Calculated properties

CsUO₃Cl (space group P2₁/m) | LDA+U | direction-averaged optical dielectric constant: 3.278 | polarization-averaged long-wavelength refractive index: 1.810
MnAu2Zn, (110) film, about 9 Å thick, with Pd for the outermost Au | AM05 | electron work function: 4.34 eV
Y₈PtGe₃Te₄ (space group R-3m), lutetium on the yttrium site (next to 3 Ge and 3 Te), 1 out of 16 | r2SCAN+rVV10+SOC | N(E) within ~0.4 eV of EF: 0.371 states/eV per atom
Ti₃ZnAl (space group Cmcm), (010) facet, 10.3-Å-thick slab | DFT (PBEsol) | electron work function: 4.49 eV
Y₇Pd₂Se₂ (space group Imm2), neutral palladium monovacancy, 33-site supercell | MVS | N(E) within ~0.4 eV of EF: 0.824 states/eV per atom
η-Mn₃N₂, (110) facet, 4.0-Å-thick slab | hybrid DFT (HSE06) (remark: not the ground state) | N(E) within ~0.2 eV of EF: 0.208 states/eV per atom | spin polarisation of the electronic states near the Fermi level: 99.99 % | largest local spin magnetic moment μ_spin: 3.946 Bohr magnetons
Sc₄SiTe₃ (space group P2/c) | DFT (r2SCAN) | N(E) within ~0.4 eV of EF: 0.450 states/eV per atom
V₃Al₂C (space group P4₁32), lead on the aluminum site, 1 out of 8 | DFT (r2SCAN) | N(E) within ~0.4 eV of EF: 0.528 states/eV per atom